DFT results

## gaseous GeFCl, name: chlorofluorogermylene
CCSD(T)//ωB97X-D3(BJ) results
IE_v: 11.09 eV

## a-Si₃N₄ surface bearing 4.3 NH₂ groups and 4.3 NH groups per nm², reaction N-H* + Ru(EtCp)2 → N-Ru(EtCp)* + EtCpH (Ru(EtCp)2 = bis(ethylcyclopentadienyl)ruthenium) at a full inhibitor layer of 1,2,4-triazole (bound by triazole + NH2* → C2H2N3* + NH3; 3.4 per nm²), less one molecule per cell,, surface cell area 1.16 nm²
HSE06-D3(BJ)//r²SCAN+rVV10 results
remark: not checked against measurements; its edge-sharing tetrahedra may be unusually reactive; one patch of a glass that a learned potential made; the slab has a lower form
energy of the transition state with respect to the separated reactants: 2.23 eV
reaction barrier from the adsorbed state: 3.36 eV
shift of the transition-state energy by the inhibitor, inhibited less uninhibited surface, each at its best site: 0.55 eV
ΔE_rxn (separated reactants → adsorbed products): 1.28 eV
ΔE, separated reactants → separated products: 1.93 eV

## Ag (space group Fm-3m), step along [001] on the (110) surface, unreconstructed, one layer high, from the vicinal (650) surface with terraces 15.8 Å wide
r²SCAN+rVV10 on rescaled PBEsol geometries results
remark: rough, as it depends on the slab's thickness; such dipoles came out smaller than the few measured ones
step-edge dipole p_step per unit cell along the step (positive if the work function drops): 0.072 D

## polar orthorhombic (Pca21) ZrO2 with Zn on 3.12% of the cation sites and compensating vacancies on 1.56% of the O sites, stress-free, one quasi-random Zr31ZnO63 cell, uniform polarization reversal with oxygen crossing the cation planes, through Pbcm
HSE06 on r²SCAN+rVV10 geometries results
remark: not checked against measurements
activation barrier for ferroelectric switching: 153.9 meV per formula unit

## gaseous SbOBr2, name: dibromooxoantimony
CCSD(T)//ωB97X-D3(BJ) results
remark: not checked against measurements
IE_ad (rearranged cation structure): 8.69 eV
vertical first electron affinity: 3.80 eV
AEA: 4.24 eV
E(neutral) − E(anion) at the anion's equilibrium geometry: 4.45 eV

## InGaZnO₄ (space group P2/m), platinum at the gallium position, Ga and Zn ordered in rows, charge 0, spin 1/2, about Cs symmetry, nucleus: O with 2 Ga at 1.88 to 2.15 Å and 2 Zn at 1.99 Å, 3.61 Å from the atom with the most spin
r²SCAN on HSE06 geometries results
remark: in a test radical the isotropic part was over 25% off the all-electron value
¹⁷O Fermi contact term: -11.2 MHz
A_dip(¹⁷O) (A∥ = A_iso + 2A_dip): -1.57 MHz

## layered hexagonal (held flat) AlN with Lu on 33.3% of the cation sites, stress-free, one quasi-random Al32Lu16N48 cell
HSE06 on r²SCAN+rVV10 geometries results
remark: not checked against measurements
ΔEv relative to wurtzite (anion alignment): 1.27 eV
LUMO level relative to the wurtzite phase's LUMO, aligned at the anions: -0.33 eV

## gaseous PFBr⁻, singlet, anion of: bromofluorophosphorus
ωB97X-D3(BJ) results
harmonic vibrational frequency of mode 1 of 3 (ascending order): 195 cm⁻¹
harmonic vibrational frequency of mode 2 of 3 (ascending order): 351 cm⁻¹
harmonic vibrational frequency of mode 3 of 3 (ascending order): 690 cm⁻¹

## gaseous NiBr2, name: nickel dibromide
ωB97M-V//ωB97X-D3(BJ) results
remark: a ground state's spin is unsure; spin-contaminated
change in cation energy upon geometry optimization from the neutral structure (cation rearranges): -0.18 eV

## benzene adsorbed on hydroxylated monoclinic HfO2(-111), with 2.3 terminal OH and 2.3 bridging OH per nm², molecularly adsorbed at 0.76 per nm²
r²SCAN+rVV10 results
q_ads (Bader, net): 0.04 e
adsorbate-induced shift of the vacuum level: -0.17 eV

## intermediate of the gas-phase ligand exchange Rh(hfac)(CO)2 + AlH3 → RhH(CO)2 + AlH2(hfac), singlet, with both the old and the new bonds; hfac: hexafluoroacetylacetonate
PW6B95-D3(BJ)//ωB97X-D3(BJ) results
remark: not checked against measurements
H − H(separated reactants) at 298 K: -131.6 kJ/mol

## an adlayer of C6H6 on Ru(10-15), 1.35 nm² cell
rev-vdW-DF2 results
φ (coverage 3.0 nm⁻²): 3.62 eV
layer-averaged Bader charge of the adsorbates at a surface density of 3.0 nm⁻²: -0.50 e

## diamond (C), substitutional fluorine
r2SCAN results
remark: this charge state isn't settled
shortest F–C bond length, q = -2: 1.32 angstrom
Δr(F) from the lattice site, q = -2: 0.50 angstrom

## TS for the gas-phase reaction of SiCl₃(CH₂CH₂CH₃) with SiH(OSiH₃)₃ to give SiHCl₂(CH₂CH₂CH₃) and SiCl(OSiH₃)₃, singlet path; second reactant: a molecular model of a hydride; surface modeled: silica
ωB97X-D3(BJ) results
Si···Cl separation in the bond undergoing cleavage: 2.53 angstrom
Mayer bond order of the breaking Si–Cl bond: 0.46
Si···H separation in the bond undergoing cleavage: 1.65 angstrom
Mayer bond order of the breaking Si–H bond: 0.40
Si-H distance (forming bond): 1.55 angstrom
Si–H Mayer bond order (forming bond): 0.54

## wurtzite ZnO(0001) with a bridging hydroxyl coverage of 5.6 OH/nm², reaction OH* + EtSH → SEt* + H2O (surface group's replacement), 1.08 nm² supercell
ωB97M-V//r²SCAN+rVV10 results
remark: not checked against measurements; the polar slab has an unscreened field; the product isn't quite the equation's
energy of reaction between isolated reactants and isolated products: -0.66 eV
ΔE_rxn from the separated reactants to the adsorbed products, prior to desorption: -1.64 eV
E_des of the gaseous product: 0.98 eV

## rock salt Al0.67Sc0.33N with In on 4.17% of the cation sites, stress-free, one quasi-random Al30Sc16In2N48 cell
r2SCAN results
remark: the same calculation in r2SCAN+rVV10 missed its lab check
energy relative to the wurtzite-type (B4) structure: 182.4 meV per formula unit

## amorphous multicomponent oxide with In, Ga and Zn cations in a mole ratio of 4:2:3, metal atom (of those within 4 Å) whose 1s level changes most at interstitial H (charge +1)
r2SCAN results
remark: such values missed their lab check, which had only other elements; a learned potential made the glass; some sites aren't minima in HSE06; some sites include a lasting rearrangement of the glass
mean absolute nuclear quadrupole coupling constant C_Q of indium-115 across 9 sites where that atom is indium: 200 MHz
smallest absolute ¹¹⁵In quadrupole coupling constant C_Q among 9 sites where the atom is In: 40 MHz
maximum magnitude of the ¹¹⁵In quadrupolar coupling constant C_Q over 9 In sites: 346 MHz
variability (1 SD) in the magnitude of the ¹¹⁵In QCC (C_Q) across 9 In-occupied sites: 89 MHz
site-averaged magnitude of C_Q for ¹¹⁵In coordinated to 5 O (5 sites): 207 MHz
site-averaged magnitude of C_Q for ¹¹⁵In coordinated to 6 O (3 sites): 193 MHz

## gas-phase dissociative electron attachment e⁻ + BH2(tBu) → BH(tBu) + H⁻
PBE0-D3(BJ)//ωB97X-D3(BJ) results
remark: not checked against measurements
thermodynamic threshold (T = 0 K): 3.69 eV

## wurtzite GaN with Sc on 33.3% of the cation sites, (0001) film at -1% biaxial strain, one quasi-random Ga32Sc16N48 cell, uniform polarization reversal through the layered hexagonal structure
LDA results
remark: not checked against measurements
activation barrier for ferroelectric switching: 372.1 meV per formula unit
energy difference between the reversed and initial states at fixed dopant positions: 0.6 meV per formula unit

## H:Si(110) surface, reaction SiH3CH3(g) + H* → SiH2CH3* + H2(g) (exchange with a surface group; the molecule's Si atom gives one of its own H atoms to the leaving group, and takes the surface's) at a surface Si atom, cell area 1.25 nm²
HSE06-D3(BJ)//r²SCAN+rVV10 results
remark: not checked against measurements; a lower path may exist
reaction barrier with respect to the adsorbed initial state: 2.57 eV
barrier height measured from the separated reactants: 2.30 eV
E(TS) − E(adsorbed products): 2.51 eV
overall barrier Eb (biggest climb from any state to a downstream state, up to and including desorption): 2.57 eV

## gaseous CH3CHF2, name: 1,1-difluoroethane
binary-encounter-Bethe (BEB) theory on Hartree-Fock orbitals with an ωB97M-V threshold results
remark: not checked against measurements
electron impact energy at maximum σ_ion: 101 eV

## IrI⁺ formation from gas-phase IrOI (e⁻ + IrOI → IrI⁺ + O + 2e⁻)
r²SCAN-D4//ωB97X-D3(BJ) results
remark: not checked against measurements; a ground state's spin is unsure
thermodynamic threshold (T = 0 K): 13.74 eV

## interstitial B at the Σ5 (210)[001] symmetric tilt grain boundary in RuAl with the CsCl structure, 1.19 nm² per solute atom
PBEsol results
remark: not checked against measurements
ground-state-site segregation energy from an interstitial site in bulk RuAl (negative if energetically favourable): -1.34 eV

## bare TiN(100), reaction [C5H9O2]* + Ru(tmm)(CO)3 → [C5H9O2]Ru(tmm)(CO)2* + CO (Ru(tmm)(CO)3 = tricarbonyl(trimethylenemethane)ruthenium) at a full inhibitor layer of pivalic acid (bound by tBuCOOH → C5H9O2* + ½ H2; 3.9 per nm²), less one molecule per cell,, 1.78 nm² cell, gas at 10 Pa
transition-state theory on optB88-vdW//r²SCAN+rVV10 results
remark: not checked against measurements; from a constrained structure, not a true saddle; with estimated vibrations
common logarithm of the forward reaction rate coefficient (per second, from the adsorbed state) at 250 °C: -43.6